DFT results

Task: estimate the DFT-LDA result for LaLuTa2O8 (C2, No. 5).
Answer: mh* (harmonic average over directions) 2.014 mₑ

Q: What does PW91 give for Mg2Zn2S3Se (Amm2, No. 38) (ε_biax = +2% in the (100) plane)?
A: The mh* (harmonic average over directions) is 0.507 mₑ.

Task: estimate the DFT (PBE) result for Hf2ZrTiO8 (C222, No. 21) (remark: doubtful).
Answer: mh* (harmonic average over directions) 1.968 mₑ

Task: estimate the mBJ result for BeCd2ZnSe4 (Pm) (+0.75% biaxial strain in the (100) plane).
Answer: mh* (harmonic average over directions) 0.529 mₑ

Q: What does rev-vdW-DF2 give for GaInBN3 (Cmcm, No. 63)?
A: The mh* (harmonic average over directions) is 0.378 mₑ.

Task: estimate the DFT (PBEsol) result for Ag2TaNbO6 (R3) (+2.4% biaxial strain in the (11-20) plane, other dimensions held) (remark: doubtful).
Answer: mh* (harmonic average over directions) 1.796 mₑ

Task: estimate the DFT (PBE) result for ZnGeO3 (Ibam, No. 72) (fixed ZnSiO3 cell).
Answer: mh* (harmonic average over directions) 2.051 mₑ

Q: What does DFT (PBEsol) give for GaInO3 (R32, No. 155) (+0.75% [0001] uniaxial strain) (remark: doubtful)?
A: The mh* (harmonic average over directions) is 2.400 mₑ.

Task: estimate the DFT (PBE) result for ScBi2FeO6 (R3).
Answer: mh* (harmonic average over directions) 2.935 mₑ and maximum site-projected spin moment 3.727 μ_B

Task: estimate the DFT-LDA result for Li2TeO3 (Cc, No. 9) (ε_biax = -0.5% in the (100) plane) (remark: doubtful).
Answer: mh* (harmonic average over directions) 1.975 mₑ

Q: What does DFT (PBE) give for SnGeSiO6 (P2) (remark: doubtful)?
A: The mh* (harmonic average over directions) is 2.895 mₑ.

Q: What does DFT (PBE) give for Ge5STe4 (Cm)?
A: The mh* (harmonic average over directions) is 0.259 mₑ.

Q: What does mBJ give for KBiTi2O6 (Fm-3m, No. 225) (remark: doubtful)?
A: The mh* (harmonic average over directions) is 1.647 mₑ.

Task: estimate the PBE+D3 result for GaAlO3 (R3, No. 146) (ε_biax = +2% in the (0001) plane).
Answer: mh* (harmonic average over directions) 1.642 mₑ

Q: What does DFT (PBE) give for TiSiO4 (F-43m) (remark: doubtful)?
A: The mh* (harmonic average over directions) is 1.686 mₑ.

Task: estimate the mBJ result for YSc2GaN4 (I4/mmm, No. 139).
Answer: mh* (harmonic average over directions) 0.494 mₑ